Crystal & System & Theory & Remark & Result \\
\hline
isolated neutral Ag–Tl atom pair & lowest state identified, spin-unrestricted SCF & scalar-relativistic r²SCAN & - & net number of unpaired spins at a separation of 1.5 Å 2; net number of unpaired spins at a separation of 1.6 Å 2; net number of unpaired spins at a separation of 1.8 Å 0.00; net number of unpaired spins at a separation of 2 Å 0.00; net number of unpaired spins at a separation of 2.2 Å 0.00; net number of unpaired spins at a separation of 2.4 Å 0.00 \\
isolated neutral Li–Mn atom pair & lowest state identified, spin-unrestricted SCF & scalar-relativistic ωB97M-V & unlike r2SCAN's & net number of unpaired spins at a separation of 2.4 Å 6 \\
isolated neutral Mn–Rb atom pair & lowest state identified, spin-unrestricted SCF & scalar-relativistic MP2 & unlike r2SCAN's & net number of unpaired spins at a separation of 0.35 Å 2; net number of unpaired spins at a separation of 2.6 Å 6; net number of unpaired spins at a separation of 2.8 Å 6; net number of unpaired spins at a separation of 3 Å 6 \\
an isolated pair of neutral I and Ta atoms & lowest electronic state found, spin-unrestricted & scalar-relativistic PBE0 & unlike r2SCAN's & net number of unpaired spins at a separation of 0.45 Å 2; net number of unpaired spins at a separation of 1.5 Å 2; net number of unpaired spins at a separation of 1.6 Å 2; net number of unpaired spins at a separation of 1.8 Å 2; net number of unpaired spins at a separation of 2 Å 2 \\
an isolated pair of neutral Sn and Cs atoms & lowest electronic state found, spin-unrestricted & scalar-relativistic LDA & unlike r2SCAN's & net number of unpaired spins at a separation of 0.35 Å 1; net number of unpaired spins at a separation of 2.6 Å 1 \\
isolated neutral Ca–Se atom pair & lowest state identified, spin-unrestricted SCF & scalar-relativistic ωB97M-V & unlike r2SCAN's & net number of unpaired spins at a separation of 1.2 Å 0.00 \\
an isolated pair of neutral He and N atoms & lowest electronic state found, spin-unrestricted & scalar-relativistic r²SCAN & - & net number of unpaired spins at a separation of 2 Å 3; net number of unpaired spins at a separation of 2.2 Å 3; net number of unpaired spins at a separation of 2.4 Å 3; net number of unpaired spins at a separation of 2.6 Å 3 \\
isolated neutral Al–Cs atom pair & lowest state identified, spin-unrestricted SCF & scalar-relativistic CCSD(T) & unlike r2SCAN's & net number of unpaired spins at a separation of 0.8 Å 2; net number of unpaired spins at a separation of 0.9 Å 2; net number of unpaired spins at a separation of 1 Å 2 \\
isolated neutral H–Ni atom pair & lowest state identified, spin-unrestricted SCF & scalar-relativistic r²SCAN & - & net number of unpaired spins at a separation of 0.05 Å 1; net number of unpaired spins at a separation of 0.07 Å 1; net number of unpaired spins at a separation of 0.1 Å 1; net number of unpaired spins at a separation of 0.125 Å 1; net number of unpaired spins at a separation of 0.15 Å 1; net number of unpaired spins at a separation of 0.2 Å 1 \\
isolated neutral Ca–Os atom pair & lowest state identified, spin-unrestricted SCF & scalar-relativistic r²SCAN & - & net number of unpaired spins at a separation of 0.7 Å 0.00; net number of unpaired spins at a separation of 0.8 Å 0.00; net number of unpaired spins at a separation of 0.9 Å 0.00; net number of unpaired spins at a separation of 1 Å 0.00; net number of unpaired spins at a separation of 1.1 Å 0.00; net number of unpaired spins at a separation of 1.2 Å 0.00 \\
an isolated pair of neutral Ne and Rb atoms & lowest electronic state found, spin-unrestricted & scalar-relativistic r²SCAN & - & net number of unpaired spins at a separation of 0.5 Å 1; net number of unpaired spins at a separation of 0.6 Å 1; net number of unpaired spins at a separation of 0.7 Å 1; net number of unpaired spins at a separation of 0.8 Å 1; net number of unpaired spins at a separation of 0.9 Å 1; net number of unpaired spins at a separation of 1 Å 1 \\
isolated neutral Au–Hg atom pair & lowest state identified, spin-unrestricted SCF & scalar-relativistic r²SCAN & - & net number of unpaired spins at a separation of 1.1 Å 3; net number of unpaired spins at a separation of 1.3 Å 1; net number of unpaired spins at a separation of 1.4 Å 1; net number of unpaired spins at a separation of 1.5 Å 1; net number of unpaired spins at a separation of 1.6 Å 1; net number of unpaired spins at a separation of 1.8 Å 1 \\